Calculated properties

MnTiF6 (manganese(II) hexafluorotitanate) (space group Fm-3m), ε_[111] = +2%, uniaxial by r2SCAN+SOC → net magnetic moment 0.6 μB per atom
BaO3 (space group Aea2) by GGA-PBEsol (remark: without LO-TO splitting) → highest zone-center phonon frequency 909 cm⁻¹